{"compound": "Cd2ZnSe3(100) surface", "space_group": "I-4m2, no. 119", "system": "4.3 Å film", "method": "PBE+D3(BJ)", "valence band maximum below the vacuum level [eV]": 5.8}
{"compound": "GaAlO3(0001) surface", "space_group": "R-3, no. 148", "system": "8.8 Å film", "method": "PBE0@PBE", "valence band maximum below the vacuum level [eV]": 8.3}
{"compound": "KNa", "space_group": "Pm-3m", "method": "WC", "remark": "doubtful: it includes the strain energy of another functional's geometry", "mixing enthalpy (reference states: K and Na, both in space group Im-3m) [meV atom⁻¹]": 15.11}
{"compound": "HfZrN", "space_group": "Cmmm, no. 65", "system": "oxygen-for-nitrogen substitution (O_N) (next to 4 Hf and 2 Zr), 1 in 8", "method": "DFT-PBEsol", "average DOS within approximately ±0.4 eV of the Fermi level [states/eV per atom]": 0.462}
{"compound": "WMoTe4", "space_group": "Pmmn, no. 59", "method": "rVV10", "lattice parameter along the a axis [Å]": 3.599, "lattice constant b [Å]": 14.23, "lattice parameter c [Å]": 6.235, "density [g/cc]": 8.217, "nearest-neighbor distance averaged over all atoms [Å]": 2.766, "average spacing between adjacent layers [Å]": 7.117}
{"compound": "Zr4TaC5", "space_group": "I4/mmm, no. 139", "method": "DFT-PBEsol", "remark": "without LO-TO splitting", "highest-frequency Γ mode without LO–TO splitting [cm⁻¹]": 651}
{"compound": "3R-TaSe2", "space_group": "R3m, no. 160", "system": "atomically thin sheet, 2 layers", "method": "PBE+D3(BJ)", "average DOS within approximately ±0.2 eV of the Fermi level [states/eV per atom]": 0.787}
{"compound": "CaCO(100) surface", "space_group": "I4mm, no. 107", "system": "7.2 Å film", "method": "MACE-MPA-0 (machine-learned potential)", "surface energy σ [J m-2]": 0.9}
{"compound": "EuO", "system": "film, in (110) orientation,, about 9 Å thick", "method": "DFT-r2SCAN", "remark": "doubtful", "average DOS within approximately ±0.2 eV of the Fermi level [states/eV per atom]": 0.618, "near-E_F spin polarization [%]": 99.20}
{"compound": "Ni2GeO4", "space_group": "Fd-3m", "system": "Sb substituting for Ge, 1 in 4", "method": "DFT-PBEsol", "remark": "doubtful: the moment doesn't fit the electron count, so bands are partly filled on this k-mesh", "cell spin magnetic moment [μB]": 15.1, "maximum spin magnetic moment on a single atom [μB]": 1.501}
{"compound": "TiNbMo2(010) surface", "space_group": "Imm2, no. 44", "system": "4.4 Å film", "method": "DFT-PBE", "remark": "doubtful: it includes the strain energy of another functional's geometry", "surface energy σ [J m-2]": 2.4}
{"compound": "Zn4Se2STe", "space_group": "Pm, no. 6", "system": "neutral sulfur interstitial (S_i), 32-atom cell, from the pure elements", "method": "DFT-PBEsol", "energy of formation [eV]": 1.3}